Calculated properties

Gd,Sc-codoped t-Hf<sub>0.5</sub>Zr<sub>0.5</sub>O<sub>2</sub> (P42/nmc) with 3.12% Gd and 3.12% Sc on the cation sublattice and 1.56% of O sites vacant for charge compensation, stress-free, one quasi-random Hf15Zr15GdScO63 cell by DFT (PBEsol) (remark: the same calculation in r2SCAN+rVV10 missed its lab check) -> energy relative to the polar orthorhombic Pca2_1 phase 20.1 meV per formula unit
antipolar orthorhombic (Pbca) ZrO2 with Si on 6.25% of the cation sites, stress-free, one quasi-random Zr30Si2O64 cell by r2SCAN+rVV10 (remark: not checked against measurements) -> energy relative to the polar orthorhombic Pca2_1 phase 22.6 meV per formula unit
monoclinic (P21/c) HfO2 with Yb on 18.8% of the cation sites and compensating vacancies on 4.69% of the O sites, stress-free, one quasi-random Hf26Yb6O61 cell by DFT (r2SCAN) (remark: not checked against measurements; the polar phase is strongly distorted; a more distorted form of the stress-free polar phase is lower) -> energy relative to the polar orthorhombic Pca2_1 phase -29.0 meV per formula unit
La/F co-doped o-HfO<sub>2</sub> (nonpolar Pbcn, La on 6.25% of cation sites, F on 3.12% of anion sites), stress-free, one quasi-random Hf30La2O62F2 cell by r2SCAN+rVV10 (remark: not checked against measurements) -> energy relative to the polar orthorhombic Pca2_1 phase 58.4 meV per formula unit
P21/c Hf<sub>0.5</sub>Zr<sub>0.5</sub>O<sub>2</sub> with 12.5% of the cations replaced by Y, charge-balanced by O vacancies at 3.12% site concentration, stress-free, one quasi-random Hf14Zr14Y4O62 cell by DFT (r2SCAN) (remark: not checked against measurements) -> energy relative to the polar orthorhombic Pca2_1 phase -29.3 meV per formula unit
vacancy-compensated Pbcn-HfO<sub>2</sub> containing 3.12 at.% Al and 3.12 at.% Gd on a cation basis with 1.56% of its O sites empty, stress-free, one quasi-random Hf30AlGdO63 cell by HSE06 on r2SCAN+rVV10 geometries (remark: not checked against measurements) -> energy relative to the polar orthorhombic Pca2_1 phase 4.9 meV per formula unit
Dy-substituted Pbca HfO<sub>2</sub> (antipolar orthorhombic), Dy/(all cations) = 12.5%, compensating O vacancy site fraction = 3.12%, stress-free, one quasi-random Hf28Dy4O62 cell by DFT (r2SCAN) (remark: not checked against measurements) -> energy relative to the polar orthorhombic Pca2_1 phase -2.7 meV per formula unit
monoclinic (P21/c) ZrO2 with Gd on 6.25% of the cation sites, Ge on 3.12% of the cation sites and compensating vacancies on 1.56% of the O sites, stress-free, one quasi-random Zr29Gd2GeO63 cell by HSE06 on r2SCAN+rVV10 geometries (remark: not checked against measurements) -> energy relative to the polar orthorhombic Pca2_1 phase -48.6 meV per formula unit
Al-substituted Pbca Hf<sub>0.5</sub>Zr<sub>0.5</sub>O<sub>2</sub> (antipolar orthorhombic), Al/(all cations) = 6.25%, compensating O vacancy site fraction = 1.56%, stress-free, one quasi-random Hf15Zr15Al2O63 cell by HSE06 on r2SCAN+rVV10 geometries (remark: not checked against measurements) -> energy relative to the polar orthorhombic Pca2_1 phase 8.0 meV per formula unit
ZrO<sub>2</sub> in the monoclinic P21/c phase, Nb substituting on 3.12% of cation sites and N on 1.56% of anion sites, stress-free, one quasi-random Zr31NbO63N cell by DFT (PBEsol) (remark: not checked against measurements) -> energy relative to the polar orthorhombic Pca2_1 phase -55.5 meV per formula unit
antipolar Pbca-ZrO<sub>2</sub> with 12.5% of the host cations replaced by lutetium and 12.5% by niobium, stress-free, one quasi-random Zr24Lu4Nb4O64 cell by DFT (r2SCAN) (remark: not checked against measurements) -> energy relative to the polar orthorhombic Pca2_1 phase -7.9 meV per formula unit
centrosymmetric orthorhombic (Pbcn) HfO<sub>2</sub> with In dopants on 3.12% and Nb dopants on 3.12% of the metal sites, stress-free, one quasi-random Hf30InNbO64 cell by DFT (PBEsol) (remark: not checked against measurements) -> energy relative to the polar orthorhombic Pca2_1 phase 53.7 meV per formula unit
silicon-substituted HfO<sub>2</sub> in the antipolar Pbca structure with a dopant cation fraction of 6.25% and plane-by-plane filling of contiguous cation planes normal to the polar cell's b axis, stress-free, Hf30Si2O64 cell by DFT (LDA) (remark: not checked against measurements) -> energy relative to the polar orthorhombic Pca2_1 phase 7.3 meV per formula unit
Hf<sub>0.5</sub>Zr<sub>0.5</sub>O<sub>2</sub> in the antipolar Pbca phase with Si substituting on 3.12% of cation sites and uncompensated V_O on 1.56% of O sites, stress-free, one quasi-random Zr16Hf15SiO63 cell by HSE06 on r2SCAN+rVV10 geometries (remark: not checked against measurements) -> energy relative to the polar orthorhombic Pca2_1 phase 14.8 meV per formula unit
antipolar Pbca-ZrO<sub>2</sub> with 6.25% of the host cations replaced by gallium and 6.25% by niobium, stress-free, one quasi-random Zr28Ga2Nb2O64 cell by DFT (PBEsol) (remark: not checked against measurements) -> energy relative to the polar orthorhombic Pca2_1 phase 5.3 meV per formula unit
In-substituted Pbca HfO<sub>2</sub> (antipolar orthorhombic), In/(all cations) = 18.8%, compensating O vacancy site fraction = 4.69%, stress-free, one quasi-random Hf26In6O61 cell by HSE06 on r2SCAN+rVV10 geometries (remark: not checked against measurements) -> energy relative to the polar orthorhombic Pca2_1 phase 0.7 meV per formula unit
Gd/F co-doped o-Hf<sub>0.5</sub>Zr<sub>0.5</sub>O<sub>2</sub> (nonpolar Pbcn, Gd on 6.25% of cation sites, F on 3.12% of anion sites), stress-free, one quasi-random Hf15Zr15Gd2O62F2 cell by DFT (PBEsol) (remark: not checked against measurements) -> energy relative to the polar orthorhombic Pca2_1 phase 90.4 meV per formula unit
tetragonal P42/nmc ZrO<sub>2</sub> with Ni substituting 9.38% of the cation sites and charge-compensating vacancies on 4.69% of the O sites, stress-free, one quasi-random Zr29Ni3O61 cell by DFT (r2SCAN) (remark: the same calculation in r2SCAN+rVV10 missed its lab check) -> energy relative to the polar orthorhombic Pca2_1 phase -31.5 meV per formula unit
tetragonal P42/nmc Hf<sub>0.5</sub>Zr<sub>0.5</sub>O<sub>2</sub> with In substituting 12.5% of the cation sites and charge-compensating vacancies on 3.12% of the O sites, stress-free, one quasi-random Hf14Zr14In4O62 cell by DFT (LDA) (remark: the same calculation in r2SCAN+rVV10 missed its lab check) -> energy relative to the polar orthorhombic Pca2_1 phase -2.1 meV per formula unit
cation–anion co-doped tetragonal HfO<sub>2</sub> (P42/nmc) with Sc on 12.5% of cation sites and F on 6.25% of anion sites, stress-free, one quasi-random Hf28Sc4O60F4 cell by DFT (LDA) (remark: the same calculation in r2SCAN+rVV10 missed its lab check; the tetragonal cell is distorted, and is tetragonal only on average) -> energy relative to the polar orthorhombic Pca2_1 phase 39.8 meV per formula unit
antipolar Pbca-HfO<sub>2</sub> with 12.5% of the host cations replaced by lanthanum and 12.5% by niobium, stress-free, one quasi-random Hf24La4Nb4O64 cell by DFT (LDA) (remark: not checked against measurements) -> energy relative to the polar orthorhombic Pca2_1 phase -6.5 meV per formula unit
monoclinic (P21/c) HfO2 with uncompensated vacancies on 4.69% of the O sites, stress-free, Hf32O61 cell by HSE06 on r2SCAN+rVV10 geometries (remark: not checked against measurements) -> energy relative to the polar orthorhombic Pca2_1 phase -56.9 meV per formula unit
Yb:HfO<sub>2</sub> in the non-polar Pbcn phase, with Yb on 6.25% of cation sites and compensating V_O on 1.56% of O sites, stress-free, one quasi-random Hf30Yb2O63 cell by DFT (PBEsol) (remark: not checked against measurements) -> energy relative to the polar orthorhombic Pca2_1 phase 83.5 meV per formula unit
monoclinic (P21/c) ZrO2 with In on 12.5% of the cation sites and Ta on 12.5% of the cation sites, stress-free, one quasi-random Zr24In4Ta4O64 cell by DFT (r2SCAN) (remark: not checked against measurements) -> energy relative to the polar orthorhombic Pca2_1 phase -38.8 meV per formula unit
monoclinic (P21/c) ZrO2 with Y on 12.5% of the cation sites and compensating vacancies on 3.12% of the O sites, with the dopants clustered on neighbouring sites, stress-free, Zr28Y4O62 cell by HSE06 on r2SCAN+rVV10 geometries (remark: not checked against measurements; the polar phase is strongly distorted) -> energy relative to the polar orthorhombic Pca2_1 phase -45.7 meV per formula unit
Ti-doped antipolar orthorhombic Pbca Hf<sub>0.5</sub>Zr<sub>0.5</sub>O<sub>2</sub> with 3.12% of the cation sites occupied by Ti, stress-free, one quasi-random Zr16Hf15TiO64 cell by DFT (r2SCAN) (remark: not checked against measurements) -> energy relative to the polar orthorhombic Pca2_1 phase -11.3 meV per formula unit
Ti:HfO<sub>2</sub> in the non-polar Pbcn phase, 12.5% Ti on cation sites, stress-free, one quasi-random Hf28Ti4O64 cell by r2SCAN+rVV10 (remark: not checked against measurements) -> energy relative to the polar orthorhombic Pca2_1 phase 23.9 meV per formula unit
monoclinic (P21/c) ZrO2 with La on 12.5% of the cation sites and compensating vacancies on 3.12% of the O sites, with the dopants filling adjacent cation planes in turn, normal to the polar phase's a axis, stress-free, Zr28La4O62 cell by DFT (PBEsol) (remark: not checked against measurements; a more distorted form of the stress-free polar phase is lower) -> energy relative to the polar orthorhombic Pca2_1 phase -29.1 meV per formula unit
Al/F co-doped o-HfO<sub>2</sub> (nonpolar Pbcn, Al on 3.12% of cation sites, F on 1.56% of anion sites), stress-free, one quasi-random Hf31AlO63F cell by HSE06 on r2SCAN+rVV10 geometries (remark: not checked against measurements) -> energy relative to the polar orthorhombic Pca2_1 phase -13.3 meV per formula unit
tetragonal (P42/nmc) ZrO2 with Y on 6.25% of the cation sites and Ta on 6.25% of the cation sites, stress-free, one quasi-random Zr28Y2Ta2O64 cell by HSE06 on r2SCAN+rVV10 geometries (remark: the same calculation in r2SCAN+rVV10 missed its lab check) -> energy relative to the polar orthorhombic Pca2_1 phase 21.6 meV per formula unit
P21/c HfO<sub>2</sub> co-doped with 3.12% Y and 3.12% Gd on the cation sublattice, charge-compensated by vacancies on 1.56% of O sites, stress-free, one quasi-random Hf30YGdO63 cell by HSE06 on r2SCAN+rVV10 geometries (remark: not checked against measurements) -> energy relative to the polar orthorhombic Pca2_1 phase -56.0 meV per formula unit
Ca-substituted Pbca Hf<sub>0.5</sub>Zr<sub>0.5</sub>O<sub>2</sub> (antipolar orthorhombic), Ca/(all cations) = 6.25%, compensating O vacancy site fraction = 3.12%, stress-free, one quasi-random Hf15Zr15Ca2O62 cell by DFT (r2SCAN) (remark: not checked against measurements) -> energy relative to the polar orthorhombic Pca2_1 phase -14.8 meV per formula unit